Calculated properties

- NbCo2Ti (Fm-3m): LDA magnetic moment per atom 0.00 μ_B/atom
- CsCl-type CoSi, +2.25% shear strain between [001] and [110]: PBEsol magnetic moment per atom 0.25 μ_B/atom
- CoPd₃ (P4/mmm), +2% biaxial strain in the (001) plane, other dimensions held: LDA magnetic moment per atom 0.71 μ_B/atom; vs experiment: unstrained CoPd3 (phase not stated): saturation moment per atom 0.84 μB
- Zr₂VSe₃Te₃ (P3m1): r²SCAN+rVV10 magnetic moment per atom 0.14 μ_B/atom